[SevenNet-l3i5 (machine-learned potential)] W5Mo2 in I4/mmm: shear modulus (Hill average) = 76.88 GPa, Young's modulus (Hill average) = 212.7 GPa, elastic constant C11 = 420.8 GPa, elastic constant C12 = 246.2 GPa, elastic constant C13 = 246.3 GPa, elastic constant C33 = 418.3 GPa